DFT results

Task: estimate the r²SCAN result for Zn on the Ti site at the (131) twin boundary in C54 TiSi2 (on the Ti site 1.3 Å from the boundary plane, 1 solute atom per 0.73 nm², a < b < c setting) (remark: not checked against measurements).
Answer: bulk-to-segregation-site energy difference for the solute, substitutional in bulk TiSi2 as reference (negative = exothermic segregation) -0.14 eV